Relaxed structures from a DFT study of the reaction Ta-N-H* + TaCl5 → Ta-N-TaCl4* + HCl (next cycle's ligand exchange; following N-H* + TaCl5 → N-TaCl4* + HCl and then N-TaCl4* + NH3 → N-TaCl3(NH2)* + HCl and then N-TaCl3(NH2)* + NH3 → N-TaCl2(NH2)2* + HCl and then N-TaCl2(NH2)2* + NH3 → N-TaCl(NH2)3* + HCl and then N-TaCl(NH2)3* + NH3 → N-Ta(NH2)4* + HCl; the grafted Ta is bonded to one NH of the surface) on β-Si3N4(0001) with 6.0 NH2 and 6.0 NH per nm²

They can include metastable forms, forms that only their symmetry keeps from distorting, and reference structures, such as a clean host or a free molecule. Many lattices were held, and may come from another functional. Learned potentials proposed many of the starting structures, and made any amorphous part.

A slab (5 Cl, 52 H, 73 N, 45 Si and 2 Ta atoms), relaxed in r2SCAN+rVV10 with the first 60 atoms held:
177
Lattice="13.1581 0 0 -6.5791 11.3953 0 0 0 27.5" pbc="T T F"
H 10.907 0.976 6
H 6.859 1.361 6
H 1.971 1.461 6
H 4.328 4.775 6
H 0.28 5.159 6
H 8.55 5.26 6
H -2.251 8.573 6
H 6.859 8.958 6
H 1.971 9.058 6
H 4.546 1.866 6.36
H -0.657 2.727 6.36
H 9.268 3.005 6.359
H -2.033 5.664 6.36
H 5.922 6.525 6.36
H 2.69 6.803 6.359
H 4.546 9.463 6.36
H -0.657 10.323 6.36
H -3.89 10.602 6.359
N 8.772 0 7.197
Si 10.487 0.212 7.197
Si 7.731 1.378 7.197
Si 1.52 2.207 7.197
N -0.203 2.392 7.197
N 4.609 2.426 7.197
N 8.752 2.779 7.197
N 2.193 3.798 7.197
Si 3.908 4.011 7.197
Si 1.152 5.177 7.197
Si 8.099 6.006 7.197
N -1.97 6.225 7.197
N 6.376 6.19 7.197
N 2.173 6.577 7.197
N -4.386 7.597 7.197
Si -2.672 7.809 7.197
Si 7.731 8.975 7.197
Si 1.52 9.804 7.197
N -0.203 9.989 7.197
N 4.609 10.023 7.197
N -4.406 10.375 7.197
N 4.386 0 8.649
N 10.985 1.02 8.649
N 1.97 1.372 8.649
N 6.782 1.406 8.649
Si 5.059 1.591 8.649
Si -1.152 2.42 8.649
Si 9.251 3.586 8.649
N -2.193 3.798 8.649
N 4.406 4.818 8.649
N 0.203 5.205 8.649
N 8.549 5.171 8.649
Si -1.52 5.39 8.649
Si 5.427 6.218 8.649
Si 2.672 7.384 8.649
N 4.386 7.597 8.649
N -2.173 8.617 8.649
N 1.97 8.969 8.649
N 6.782 9.003 8.649
Si 5.059 9.188 8.649
Si -1.152 10.017 8.649
Si -3.908 11.183 8.649
Si 10.491 0.2 10.102
Si 7.739 1.391 10.101
Si 1.504 2.209 10.101
N -0.22 2.392 10.096
N 4.617 2.415 10.094
N 8.76 2.792 10.095
N 2.192 3.8 10.128
Si 3.913 3.999 10.101
Si 1.157 5.187 10.101
Si 8.089 6.007 10.104
N -1.96 6.212 10.094
N 6.362 6.19 10.094
N 2.184 6.587 10.092
N -4.382 7.598 10.132
Si -2.661 7.798 10.107
Si 7.74 8.985 10.101
Si 1.502 9.803 10.099
N -0.222 9.988 10.095
N 4.616 10.008 10.097
N -4.4 10.389 10.093
N 2.191 11.392 10.129
Si 2.675 7.398 11.544
Si -3.916 11.204 11.549
N 4.381 0.003 11.644
N 10.984 1.002 11.555
N 1.951 1.38 11.554
N 6.795 1.42 11.553
Si 5.077 1.587 11.554
Si -1.166 2.405 11.558
Si 9.246 3.605 11.557
N -2.192 3.797 11.646
N 4.409 4.802 11.556
N 0.216 5.224 11.557
N 8.534 5.178 11.556
Si -1.507 5.385 11.557
Si 5.424 6.203 11.557
N -2.163 8.597 11.565
N 1.939 8.963 11.557
N 6.799 9.011 11.556
Si 5.082 9.184 11.554
Si -1.171 10.008 11.554
N 4.39 7.595 11.652
N -0.162 2.406 12.942
N 4.571 2.445 12.939
N 8.748 2.731 12.936
N 6.43 6.22 12.937
N -2.018 6.25 12.933
N 2.199 6.512 12.943
N -0.168 10.055 12.94
N 4.563 10.059 12.925
N -4.416 10.329 12.928
Si 10.473 0.233 13.023
Si 7.722 1.372 13.019
Si 1.533 2.204 13.022
Si 3.901 4.01 13.014
Si 1.139 5.149 13.021
Si 8.126 6.002 13.031
Si -2.679 7.819 13.038
Si 7.725 8.958 13.022
Si 1.525 9.83 13.002
N 8.769 0.002 13.162
N 2.194 3.794 13.167
N -4.387 7.599 13.189
H 3.017 6.343 13.536
H 4.171 1.813 13.632
H 9.489 2.709 13.637
H -0.512 3.068 13.636
H -2.41 5.621 13.634
H 6.07 6.854 13.65
H -3.693 10.361 13.642
H -0.456 10.809 13.571
H 4.321 9.438 13.689
H 1.865 7.868 14.048
N 10.886 1.108 14.444
N 6.74 1.267 14.434
N 2.101 1.387 14.433
N 4.343 4.912 14.421
N 0.149 5.096 14.426
N 8.698 5.175 14.428
N 1.935 8.863 14.393
N 6.725 8.964 14.436
H -1.376 9.237 14.444
H 5.332 5.113 14.52
N -2.171 8.616 14.476
H 1.739 0.464 14.626
H 11.851 1.325 14.645
H 6.109 2.026 14.649
H 8.354 4.239 14.591
H -0.513 5.842 14.591
H 6.25 9.838 14.628
H -2.845 8.848 15.19
H 10.363 0.837 15.267
H 7.26 0.969 15.252
H 2.121 1.952 15.273
H 4.014 4.501 15.293
H 0.615 4.814 15.279
H 8.649 5.723 15.278
H 7.16 8.598 15.276
H 3.517 6.547 15.592
H 4.823 8.649 15.914
H -0.478 8.211 16.075
Ta 2.105 8.846 16.306
N 2.979 6.879 16.402
H 2.333 6.122 16.611
Cl 6.254 6.423 16.673
N 4.253 8.881 16.731
N 0.256 8.35 16.769
N 2.171 10.762 16.859
H 4.705 9.675 17.174
H 1.328 11.194 17.225
H 2.967 11.233 17.272
H -0.087 8.109 17.691
Cl 3.874 4.679 17.887
Ta 4.454 7.067 18.069
Cl 2.411 8.171 18.907
Cl 6.015 8.701 18.93
Cl 4.622 6.372 20.293

A slab (5 Cl, 52 H, 73 N, 45 Si and 2 Ta atoms), relaxed in r2SCAN+rVV10 with the first 60 atoms held:
177
Lattice="13.1581 0 0 -6.5791 11.3953 0 0 0 27.5" pbc="T T F"
H 10.907 0.976 6
H 6.859 1.361 6
H 1.971 1.461 6
H 4.328 4.775 6
H 0.28 5.159 6
H 8.55 5.26 6
H -2.251 8.573 6
H 6.859 8.958 6
H 1.971 9.058 6
H 4.546 1.866 6.36
H -0.657 2.727 6.36
H 9.268 3.005 6.359
H -2.033 5.664 6.36
H 5.922 6.525 6.36
H 2.69 6.803 6.359
H 4.546 9.463 6.36
H -0.657 10.323 6.36
H -3.89 10.602 6.359
N 8.772 0 7.197
Si 10.487 0.212 7.197
Si 7.731 1.378 7.197
Si 1.52 2.207 7.197
N -0.203 2.392 7.197
N 4.609 2.426 7.197
N 8.752 2.779 7.197
N 2.193 3.798 7.197
Si 3.908 4.011 7.197
Si 1.152 5.177 7.197
Si 8.099 6.006 7.197
N -1.97 6.225 7.197
N 6.376 6.19 7.197
N 2.173 6.577 7.197
N -4.386 7.597 7.197
Si -2.672 7.809 7.197
Si 7.731 8.975 7.197
Si 1.52 9.804 7.197
N -0.203 9.989 7.197
N 4.609 10.023 7.197
N -4.406 10.375 7.197
N 4.386 0 8.649
N 10.985 1.02 8.649
N 1.97 1.372 8.649
N 6.782 1.406 8.649
Si 5.059 1.591 8.649
Si -1.152 2.42 8.649
Si 9.251 3.586 8.649
N -2.193 3.798 8.649
N 4.406 4.818 8.649
N 0.203 5.205 8.649
N 8.549 5.171 8.649
Si -1.52 5.39 8.649
Si 5.427 6.218 8.649
Si 2.672 7.384 8.649
N 4.386 7.597 8.649
N -2.173 8.617 8.649
N 1.97 8.969 8.649
N 6.782 9.003 8.649
Si 5.059 9.188 8.649
Si -1.152 10.017 8.649
Si -3.908 11.183 8.649
Si 10.492 0.202 10.103
Si 7.738 1.39 10.102
Si 1.504 2.21 10.102
N -0.221 2.39 10.096
N 4.62 2.415 10.096
N 8.758 2.793 10.096
N 2.192 3.799 10.115
Si 3.91 3.999 10.099
Si 1.156 5.185 10.1
Si 8.09 6.007 10.104
N -1.965 6.211 10.092
N 6.364 6.193 10.094
N 2.186 6.586 10.09
N -4.383 7.598 10.134
Si -2.662 7.798 10.107
Si 7.741 8.985 10.1
Si 1.501 9.803 10.098
N -0.223 9.987 10.097
N 4.616 10.009 10.095
N -4.399 10.389 10.095
N 2.191 11.391 10.133
N 4.408 4.807 11.549
N 0.214 5.231 11.548
Si 2.679 7.393 11.539
Si 5.082 9.182 11.55
N 4.382 0.005 11.649
N 10.985 1.001 11.559
N 1.953 1.383 11.553
N 6.796 1.415 11.556
Si 5.077 1.592 11.56
Si -1.162 2.406 11.564
Si 9.246 3.605 11.558
N 10.965 3.796 11.646
N 8.531 5.178 11.559
Si -1.507 5.384 11.553
Si 5.425 6.201 11.555
N -2.168 8.598 11.568
N 1.942 8.959 11.554
N 6.799 9.008 11.555
Si -1.174 10.008 11.556
Si -3.917 11.21 11.551
N 4.393 7.595 11.651
N -0.161 2.404 12.947
N 4.582 2.457 12.945
N 8.745 2.726 12.937
N 6.426 6.208 12.94
N -2.028 6.25 12.922
N 2.196 6.521 12.949
N -0.166 10.048 12.943
N 4.561 10.056 12.922
N -4.425 10.335 12.929
Si 10.475 0.231 13.026
Si 7.72 1.366 13.023
Si 1.539 2.212 13.028
Si 3.895 4.018 13.007
Si 1.126 5.148 13.023
Si 8.123 6.003 13.034
Si -2.682 7.817 13.042
Si 7.723 8.962 13.018
Si 1.525 9.823 12.996
N 2.193 3.805 13.113
N 8.765 7.603 13.203
N 2.192 11.388 13.177
H 3.021 6.322 13.526
H 4.161 1.833 13.637
H 9.487 2.712 13.638
H -0.49 3.089 13.633
H -2.379 5.618 13.641
H -0.452 10.806 13.57
H 6.044 6.804 13.67
H 4.31 9.428 13.677
H -3.756 10.448 13.683
H 1.893 7.812 13.977
N 10.896 1.096 14.447
N 6.738 1.252 14.434
N 2.125 1.436 14.449
N 4.301 4.913 14.439
N 0.144 5.077 14.414
N 8.684 5.174 14.434
N 1.932 8.813 14.374
N 6.713 8.992 14.441
H -1.334 9.179 14.424
N -2.14 8.571 14.497
H 11.843 1.384 14.641
H 8.341 4.24 14.609
H 5.292 4.994 14.634
H -0.514 5.82 14.594
H 6.275 9.897 14.583
H 1.709 0.553 14.709
H 6.081 1.987 14.652
H 3.805 4.504 15.243
H -2.823 8.918 15.155
H 7.232 0.914 15.252
H 10.35 0.903 15.273
H 2.149 2.071 15.251
H 0.631 4.768 15.261
H 8.706 5.726 15.28
H 7.219 8.716 15.276
H 3.646 6.575 15.645
H 4.799 8.914 15.868
H -0.447 7.937 16.034
Ta 2.068 8.757 16.265
N 3.14 6.856 16.5
H 2.588 5.976 16.729
N 0.288 8.094 16.726
N 4.238 9.095 16.707
Cl 2.115 3.985 16.812
Cl 6.266 6.569 16.817
N 1.888 10.658 16.835
H 4.555 9.984 17.082
H 1.003 10.97 17.22
H 2.623 11.245 17.208
H -0.02 7.78 17.638
Ta 4.476 7.37 18.049
Cl 2.432 8.255 19.003
Cl 4.254 5.49 19.308
Cl 5.748 8.781 19.374

A slab (5 Cl, 52 H, 73 N, 45 Si and 2 Ta atoms), relaxed in r2SCAN+rVV10 with the first 60 atoms held:
177
Lattice="13.1581 0 0 -6.5791 11.3953 0 0 0 27.5" pbc="T T F"
H 10.907 0.976 6
H 6.859 1.361 6
H 1.971 1.461 6
H 4.328 4.775 6
H 0.28 5.159 6
H 8.55 5.26 6
H -2.251 8.573 6
H 6.859 8.958 6
H 1.971 9.058 6
H 4.546 1.866 6.36
H -0.657 2.727 6.36
H 9.268 3.005 6.359
H -2.033 5.664 6.36
H 5.922 6.525 6.36
H 2.69 6.803 6.359
H 4.546 9.463 6.36
H -0.657 10.323 6.36
H -3.89 10.602 6.359
N 8.772 0 7.197
Si 10.487 0.212 7.197
Si 7.731 1.378 7.197
Si 1.52 2.207 7.197
N -0.203 2.392 7.197
N 4.609 2.426 7.197
N 8.752 2.779 7.197
N 2.193 3.798 7.197
Si 3.908 4.011 7.197
Si 1.152 5.177 7.197
Si 8.099 6.006 7.197
N -1.97 6.225 7.197
N 6.376 6.19 7.197
N 2.173 6.577 7.197
N -4.386 7.597 7.197
Si -2.672 7.809 7.197
Si 7.731 8.975 7.197
Si 1.52 9.804 7.197
N -0.203 9.989 7.197
N 4.609 10.023 7.197
N -4.406 10.375 7.197
N 4.386 0 8.649
N 10.985 1.02 8.649
N 1.97 1.372 8.649
N 6.782 1.406 8.649
Si 5.059 1.591 8.649
Si -1.152 2.42 8.649
Si 9.251 3.586 8.649
N -2.193 3.798 8.649
N 4.406 4.818 8.649
N 0.203 5.205 8.649
N 8.549 5.171 8.649
Si -1.52 5.39 8.649
Si 5.427 6.218 8.649
Si 2.672 7.384 8.649
N 4.386 7.597 8.649
N -2.173 8.617 8.649
N 1.97 8.969 8.649
N 6.782 9.003 8.649
Si 5.059 9.188 8.649
Si -1.152 10.017 8.649
Si -3.908 11.183 8.649
Si 10.491 0.203 10.103
Si 7.738 1.39 10.103
Si 1.504 2.208 10.104
N -0.222 2.391 10.097
N 4.619 2.414 10.096
N 8.759 2.792 10.095
N 2.19 3.799 10.117
Si 3.91 3.998 10.099
Si 1.155 5.185 10.101
Si 8.089 6.007 10.103
N -1.966 6.211 10.093
N 6.363 6.192 10.094
N 2.186 6.585 10.09
N -4.384 7.598 10.133
Si -2.663 7.798 10.104
Si 7.742 8.987 10.1
Si 1.502 9.803 10.098
N -0.221 9.985 10.097
N 4.615 10.01 10.094
N -4.398 10.389 10.095
N 2.192 11.391 10.132
N 4.407 4.807 11.549
Si 2.68 7.392 11.539
Si 5.08 9.183 11.548
N 4.386 0.002 11.648
N 10.983 1.004 11.558
N 1.953 1.379 11.554
N 6.796 1.413 11.556
Si 5.077 1.589 11.56
Si -1.161 2.408 11.565
Si 9.245 3.603 11.558
N 0.212 5.237 11.551
N 8.529 5.177 11.559
Si -1.509 5.389 11.558
Si 5.424 6.2 11.555
N -2.17 8.6 11.562
N 1.947 8.959 11.553
N 6.796 9.011 11.553
Si -1.17 10.006 11.558
Si -3.915 11.207 11.556
N -2.194 3.799 11.651
N 4.393 7.595 11.65
N -0.159 2.405 12.946
N 4.583 2.455 12.944
N 8.747 2.722 12.937
N 6.422 6.206 12.941
N -2.033 6.256 12.933
N -0.161 10.025 12.945
N 4.563 10.058 12.919
N -4.413 10.333 12.934
Si 10.476 0.232 13.025
Si 7.717 1.362 13.024
Si 1.541 2.21 13.029
Si 3.896 4.015 13.006
Si 1.128 5.148 13.023
Si 8.118 6.004 13.029
N 2.198 6.522 12.951
Si -2.691 7.828 13.028
Si 7.723 8.969 13.015
Si 1.53 9.821 12.996
N 2.194 3.806 13.113
N 8.758 7.602 13.197
N 2.193 11.387 13.177
H 3.026 6.318 13.523
H 4.151 1.832 13.632
H 9.494 2.695 13.63
H -0.485 3.088 13.634
H -2.438 5.62 13.621
H -3.675 10.319 13.637
H -0.475 10.745 13.601
H 6.041 6.805 13.671
H 4.326 9.434 13.681
H 1.915 7.809 13.976
N 10.895 1.098 14.446
N 6.739 1.252 14.437
N 2.138 1.446 14.446
N 4.304 4.907 14.44
N 0.144 5.074 14.412
N 8.69 5.171 14.425
N -2.247 8.725 14.428
N 1.957 8.811 14.375
N 6.713 9.011 14.442
H -1.305 9.065 14.546
H 11.844 1.38 14.641
H 6.072 1.98 14.648
H 8.364 4.226 14.576
H 5.296 4.978 14.637
H -0.566 5.776 14.557
H 6.305 9.934 14.567
H 1.821 0.516 14.676
H 3.804 4.501 15.242
H 7.239 0.93 15.257
H 10.35 0.897 15.272
H 2.14 2.059 15.263
H 0.623 4.788 15.271
H 8.657 5.709 15.281
H -2.723 8.531 15.297
H 7.248 8.768 15.27
H 3.714 6.572 15.632
H 4.886 8.909 15.82
H -0.276 7.758 16.09
Ta 2.16 8.767 16.259
N 3.226 6.866 16.494
H 2.661 5.994 16.735
N 4.327 9.101 16.661
Cl 2.098 4.056 16.837
Cl 6.346 6.554 16.762
N 0.408 8.057 16.778
N 1.979 10.665 16.832
H 4.651 9.993 17.023
H 1.088 10.98 17.204
H 2.709 11.246 17.224
H 0.134 7.738 17.699
Ta 4.584 7.385 18.016
Cl 2.577 8.3 19.01
Cl 4.371 5.518 19.299
Cl 5.911 8.798 19.287

A slab (5 Cl, 52 H, 73 N, 45 Si and 2 Ta atoms), relaxed in r2SCAN+rVV10 with the first 60 atoms held:
177
Lattice="13.1581 0 0 -6.5791 11.3953 0 0 0 27.5" pbc="T T F"
H 10.907 0.976 6
H 6.859 1.361 6
H 1.971 1.461 6
H 4.328 4.775 6
H 0.28 5.159 6
H 8.55 5.26 6
H -2.251 8.573 6
H 6.859 8.958 6
H 1.971 9.058 6
H 4.546 1.866 6.36
H -0.657 2.727 6.36
H 9.268 3.005 6.359
H -2.033 5.664 6.36
H 5.922 6.525 6.36
H 2.69 6.803 6.359
H 4.546 9.463 6.36
H -0.657 10.323 6.36
H -3.89 10.602 6.359
N 8.772 0 7.197
Si 10.487 0.212 7.197
Si 7.731 1.378 7.197
Si 1.52 2.207 7.197
N -0.203 2.392 7.197
N 4.609 2.426 7.197
N 8.752 2.779 7.197
N 2.193 3.798 7.197
Si 3.908 4.011 7.197
Si 1.152 5.177 7.197
Si 8.099 6.006 7.197
N -1.97 6.225 7.197
N 6.376 6.19 7.197
N 2.173 6.577 7.197
N -4.386 7.597 7.197
Si -2.672 7.809 7.197
Si 7.731 8.975 7.197
Si 1.52 9.804 7.197
N -0.203 9.989 7.197
N 4.609 10.023 7.197
N -4.406 10.375 7.197
N 4.386 0 8.649
N 10.985 1.02 8.649
N 1.97 1.372 8.649
N 6.782 1.406 8.649
Si 5.059 1.591 8.649
Si -1.152 2.42 8.649
Si 9.251 3.586 8.649
N -2.193 3.798 8.649
N 4.406 4.818 8.649
N 0.203 5.205 8.649
N 8.549 5.171 8.649
Si -1.52 5.39 8.649
Si 5.427 6.218 8.649
Si 2.672 7.384 8.649
N 4.386 7.597 8.649
N -2.173 8.617 8.649
N 1.97 8.969 8.649
N 6.782 9.003 8.649
Si 5.059 9.188 8.649
Si -1.152 10.017 8.649
Si -3.908 11.183 8.649
Si 10.491 0.202 10.102
Si 7.739 1.39 10.101
Si 1.503 2.207 10.103
N -0.221 2.393 10.097
N 4.618 2.415 10.095
N 8.76 2.792 10.095
N 2.191 3.799 10.128
Si 3.912 3.999 10.101
Si 1.156 5.187 10.103
Si 8.087 6.006 10.104
N -1.962 6.211 10.095
N 6.361 6.189 10.096
N 2.184 6.586 10.091
N -4.384 7.597 10.131
Si -2.663 7.797 10.104
Si 7.741 8.986 10.1
Si 1.503 9.803 10.099
N -0.221 9.985 10.096
N 4.616 10.01 10.094
N -4.399 10.389 10.092
N 2.192 11.391 10.129
Si 2.679 7.397 11.54
Si 5.081 9.184 11.549
N 4.386 0.001 11.641
N 10.984 1.003 11.556
N 1.95 1.376 11.553
N 6.797 1.416 11.553
Si 5.08 1.584 11.554
Si -1.165 2.407 11.562
Si 9.243 3.603 11.559
N 4.409 4.802 11.558
N 0.215 5.231 11.56
N 8.525 5.176 11.559
Si -1.509 5.388 11.56
Si 5.423 6.203 11.558
N 4.392 7.596 11.646
N -2.169 8.597 11.56
N 1.943 8.961 11.555
N 6.798 9.012 11.552
Si -1.169 10.004 11.556
Si -3.912 11.202 11.551
N -2.195 3.799 11.65
N -0.161 2.409 12.944
N 4.579 2.445 12.94
N 8.745 2.725 12.937
N -2.031 6.252 12.939
N 2.214 6.509 12.942
N -0.165 10.03 12.941
N 4.562 10.058 12.92
N -4.403 10.324 12.927
Si 10.471 0.23 13.021
Si 7.717 1.365 13.022
Si 1.536 2.201 13.024
Si 3.9 4.004 13.011
Si 1.143 5.15 13.022
Si 8.113 6.002 13.031
N 6.414 6.213 12.95
Si -2.692 7.826 13.027
Si 7.725 8.966 13.015
Si 1.526 9.824 13.002
N 2.194 3.793 13.157
N 8.759 7.597 13.188
N 2.189 11.393 13.162
H 3.036 6.337 13.529
H 4.168 1.811 13.628
H 9.491 2.696 13.633
H -0.499 3.078 13.638
H -2.462 5.618 13.616
H -3.652 10.287 13.617
H -0.483 10.743 13.601
H 6.054 6.852 13.659
H 4.322 9.429 13.678
H 1.947 7.86 14.032
N 10.89 1.102 14.443
N 6.743 1.256 14.437
N 2.119 1.384 14.423
N 0.149 5.11 14.421
N 8.694 5.17 14.424
N -2.252 8.729 14.424
N 1.964 8.856 14.387
N 6.717 8.997 14.428
N 4.309 4.885 14.451
H -0.565 5.821 14.503
H -1.306 9.06 14.546
H 1.824 0.434 14.592
H 11.852 1.337 14.636
H 8.366 4.225 14.567
H 5.289 5.093 14.601
H 6.284 9.902 14.578
H 6.105 2.005 14.665
H 7.247 0.911 15.247
H 10.369 0.844 15.271
H 2.149 1.929 15.275
H 3.929 4.417 15.272
H 0.635 4.96 15.298
H 8.62 5.704 15.281
H -2.724 8.524 15.293
H 7.189 8.685 15.27
H 3.4 6.39 15.641
H 4.855 9.322 16.017
H -0.284 7.822 16.095
Ta 2.169 8.837 16.291
N 3.368 7.11 16.372
Cl 6.382 6.527 16.755
N 0.401 8.121 16.78
N 1.872 10.748 16.811
N 4.271 9.369 16.854
Cl 2.047 3.814 17.156
H 0.951 11.004 17.151
H 2.549 11.374 17.226
H 4.527 10.193 17.388
H 0.107 7.867 17.714
H 2.844 4.502 17.941
Ta 4.532 7.451 17.853
Cl 2.559 8.371 19.022
Cl 4.224 5.519 19.19
Cl 5.983 8.679 19.288

A slab (5 Cl, 52 H, 73 N, 45 Si and 2 Ta atoms), relaxed in r2SCAN+rVV10 with the first 60 atoms held:
177
Lattice="13.1581 0 0 -6.5791 11.3953 0 0 0 27.5" pbc="T T F"
H 10.907 0.976 6
H 6.859 1.361 6
H 1.971 1.461 6
H 4.328 4.775 6
H 0.28 5.159 6
H 8.55 5.26 6
H -2.251 8.573 6
H 6.859 8.958 6
H 1.971 9.058 6
H 4.546 1.866 6.36
H -0.657 2.727 6.36
H 9.268 3.005 6.359
H -2.033 5.664 6.36
H 5.922 6.525 6.36
H 2.69 6.803 6.359
H 4.546 9.463 6.36
H -0.657 10.323 6.36
H -3.89 10.602 6.359
N 8.772 0 7.197
Si 10.487 0.212 7.197
Si 7.731 1.378 7.197
Si 1.52 2.207 7.197
N -0.203 2.392 7.197
N 4.609 2.426 7.197
N 8.752 2.779 7.197
N 2.193 3.798 7.197
Si 3.908 4.011 7.197
Si 1.152 5.177 7.197
Si 8.099 6.006 7.197
N -1.97 6.225 7.197
N 6.376 6.19 7.197
N 2.173 6.577 7.197
N -4.386 7.597 7.197
Si -2.672 7.809 7.197
Si 7.731 8.975 7.197
Si 1.52 9.804 7.197
N -0.203 9.989 7.197
N 4.609 10.023 7.197
N -4.406 10.375 7.197
N 4.386 0 8.649
N 10.985 1.02 8.649
N 1.97 1.372 8.649
N 6.782 1.406 8.649
Si 5.059 1.591 8.649
Si -1.152 2.42 8.649
Si 9.251 3.586 8.649
N -2.193 3.798 8.649
N 4.406 4.818 8.649
N 0.203 5.205 8.649
N 8.549 5.171 8.649
Si -1.52 5.39 8.649
Si 5.427 6.218 8.649
Si 2.672 7.384 8.649
N 4.386 7.597 8.649
N -2.173 8.617 8.649
N 1.97 8.969 8.649
N 6.782 9.003 8.649
Si 5.059 9.188 8.649
Si -1.152 10.017 8.649
Si -3.908 11.183 8.649
Si 10.492 0.202 10.107
Si 7.737 1.388 10.103
Si 1.503 2.205 10.104
N -0.222 2.389 10.098
N 4.616 2.412 10.096
N 8.761 2.79 10.092
N 2.19 3.798 10.132
Si 3.912 3.995 10.099
Si 1.157 5.188 10.102
Si 8.088 6.011 10.099
N -1.963 6.212 10.093
N 6.362 6.19 10.092
N 2.185 6.587 10.092
N -4.385 7.601 10.126
Si -2.665 7.798 10.103
Si 7.739 8.989 10.102
Si 1.505 9.805 10.098
N -0.22 9.987 10.096
N 4.617 10.01 10.095
N -4.4 10.391 10.096
N 2.192 11.393 10.128
Si 9.248 3.61 11.544
Si 2.675 7.399 11.543
N 10.984 0.999 11.567
N 1.95 1.376 11.559
N 6.798 1.42 11.555
Si 5.082 1.583 11.557
Si -1.168 2.401 11.562
N -2.19 3.799 11.646
N 4.411 4.801 11.554
N 0.215 5.237 11.558
N 8.536 5.184 11.55
Si -1.508 5.388 11.555
Si 5.421 6.204 11.551
N 4.39 7.595 11.647
N -2.167 8.596 11.559
N 1.948 8.966 11.553
N 6.797 9.011 11.557
Si 5.079 9.185 11.553
Si -1.167 10.003 11.556
Si -3.914 11.198 11.559
N -2.194 11.394 11.648
N -0.161 2.413 12.945
N 4.562 2.443 12.941
N 8.735 2.742 12.913
N -2.036 6.242 12.94
N 6.417 6.21 12.939
N 2.212 6.508 12.946
N -0.156 10.015 12.934
N 4.567 10.055 12.927
N -4.407 10.323 12.941
Si 10.47 0.223 13.044
Si 7.718 1.38 13.036
Si 1.535 2.205 13.024
Si 3.899 4.01 13.006
Si 1.139 5.152 13.021
Si 8.113 6.006 13.02
Si -2.685 7.826 13.027
Si 7.723 8.96 13.023
Si 1.537 9.831 13.003
N 8.764 0.012 13.163
N 2.196 3.799 13.168
N 8.768 7.595 13.175
H 3.038 6.322 13.522
H 4.116 1.813 13.611
H -0.484 3.108 13.62
H -2.505 5.607 13.59
H 6.087 6.896 13.62
H -3.653 10.28 13.629
H 9.352 2.907 13.699
H 4.29 9.436 13.684
H -0.545 10.61 13.661
H 2.083 7.912 14.062
N 2.112 1.391 14.432
N 4.338 4.919 14.429
N 0.136 5.081 14.401
N 8.654 5.171 14.43
N -2.243 8.723 14.433
N 2.028 8.904 14.385
N 6.73 8.891 14.442
N 10.96 0.906 14.546
N 6.839 1.427 14.491
H 5.334 5.085 14.529
H -0.728 5.597 14.463
H 1.805 0.439 14.58
H 11.878 1.328 14.602
H 6.012 1.995 14.582
H -1.253 8.851 14.599
H 6.139 9.692 14.63
H 8.216 4.293 14.675
H 6.876 0.645 15.135
H 10.286 1.422 15.094
H 2.039 1.931 15.287
H 3.973 4.475 15.267
H 0.49 4.765 15.295
H 8.794 5.744 15.252
H -2.681 8.399 15.29
H 7.256 8.645 15.273
H 0.195 7.022 15.52
H 3.599 6.767 15.668
Ta 1.766 9.016 16.298
H 3.807 10.692 16.328
N 0.333 7.55 16.388
N 3.191 7.16 16.52
N 0.397 10.439 16.52
H -0.59 10.212 16.617
Cl -2.106 5.535 17.006
H 2.683 6.398 16.979
N 3.265 10.125 16.984
H 3.964 7.416 17.127
H 0.6 11.274 17.056
Cl 1.035 4.92 17.826
H 3.607 10.265 17.926
Ta -0.461 6.832 18.009
Cl -2 8.605 18.23
Cl 1.471 8.309 18.834
Cl -0.653 6.335 20.293
